[r2SCAN] Hg1 P2 in #33: conduction-band effective mass along c = 0.48 mₑ, electron effective mass me* along the b direction = 0.48 mₑ, me* along a = 0.64 mₑ
[r²SCAN+rVV10] Ba1 Mg2 Se3 in #71: me* along a = 0.36 mₑ, conduction-band effective mass along c = 0.42 mₑ, electron effective mass me* along the b direction = 0.59 mₑ
[r2SCAN] RaPdF6 in R-3m: in-plane (ab) electron effective mass = 3.2 mₑ, conduction-band effective mass along c = 2.7 mₑ
[r2SCAN] ScAlO₃ perovskite: me* along a = 2.2 mₑ, conduction-band effective mass along c = 2.9 mₑ, electron effective mass me* along the b direction = 43 mₑ
[r2SCAN] GdHSe in P-6m2: in-plane (ab) electron effective mass = 0.36 mₑ, conduction-band effective mass along c = 0.80 mₑ
[r²SCAN+U] Nd3 O8 Se2 Ti3 in #11: electron effective mass me* along the b direction = 1.4 mₑ, electron effective mass me* at 11° from the (001) normal = 3.1 mₑ, electron effective mass me* at 11° from a = 8.2 mₑ
[r²SCAN+U+rVV10] Cl3 Ti1 in #15: me* along a = 7.5 mₑ, electron effective mass me* along the b direction = 19 mₑ
[r2SCAN] Ag1 Bi1 F6 Sr1 in #102: in-plane (ab) electron effective mass = 1.8 mₑ, conduction-band effective mass along c = 8.0 mₑ
[r²SCAN+rVV10] Ce1 S3 Tl2 in #12: me* along a = 24 mₑ, electron effective mass me* along the b direction = 28 mₑ
[r²SCAN+rVV10] Ba3 Rb2 S6 U1 in #12: electron mass 3° off the c-axis = 3.3 mₑ, electron effective mass me* along the b direction = 30 mₑ
[r2SCAN] Li1 O4 Rb1 Te1 in #82: in-plane (ab) electron effective mass = 0.77 mₑ, conduction-band effective mass along c = 0.65 mₑ
[r²SCAN+rVV10] Br4 Hg1 Li2 in #82: in-plane (ab) electron effective mass = 0.44 mₑ, conduction-band effective mass along c = 0.65 mₑ